{"formula": "Ag2Pd5Te", "sg": "I4mm", "xc": "mBEEF", "remark": "doubtful: it includes the strain energy of another functional's geometry", "enthalpy of formation [eV per atom]": -0.19}